DFT results

Formula & Space group & System & Method & Remark & Result \\
\hline
YPt₂Al₃ & P6/mmm, no. 191 & - & PBEsol & - & B_0 141 GPa \\
Ga₃In₂Bi₅ & I4̄m2, no. 119 & - & r²SCAN & without LO-TO splitting & highest optical phonon frequency at Γ 185 cm-1 \\
RuPb₄P₄ & P1, no. 1 & - & HSE06 & doubtful & computed band-gap energy 0.45 eV \\
WFe & Cmmm, no. 65 & - & r²SCAN & - & lowest zone-center optical phonon frequency (negative if imaginary) 73.11 cm-1 \\
BaCuInSn & R3m, no. 160 & - & rev-vdW-DF2 & - & V/N 29.5 Å³ per atom \\
Pb₂ZnSSe₂ & P3̄m1, no. 164 & - & PET-OMat-S (machine-learned potential) & - & stiffness matrix element C44 21.38 GPa; ν_H 0.396; longitudinal acoustic velocity (polycrystalline average) 3.044 km s⁻¹; aggregate shear-wave velocity V_S 1.262 km s⁻¹; Debye temperature derived from elastic moduli 145.0 K \\
Hg3ZnSTe3 & R3m & - & PBEsol & without LO-TO splitting & highest optical phonon frequency at Γ 269 cm-1 \\
Si3Ge7 & R3m & -2% biaxial strain in the (0001) plane & Tersoff (force field) & - & V/N 21.1 Å³ per atom \\